First-principles data

Crystal & System & Method & Remark & E_sub (vs. bulk Ru and bulk Ta) [eV] \\
\hline
Ru on Ta's site in amorphous Ru50Ta50 & mean over sites & PBEsol on r²SCAN geometries & not checked against measurements; a learned potential made the glass; only 2 sites gave a value & 0.34 \\